Calculated properties

Compound, Space group, System, Method, Remark, Result
Sn3SbBi3, P-1, "neutral Bi interstitial, 28-atom cell, from the pure elements", PBEsol, -, formation energy E_f 1.13 eV
A15 triniobium aluminide, -, -, PBEsol, -, atomic volume 17.0 A^3/atom
ZnAl, "P4/nmm, no. 129", "(100) slab, 7.0-Å-thick slab", LDA, doubtful: it includes the strain energy of another functional's geometry, E_surf 1.10 J m⁻²
La2Pt2NiPd7, C2/m, -, MACE-MPA-0 (machine-learned potential), -, atomic volume 18.6 A^3/atom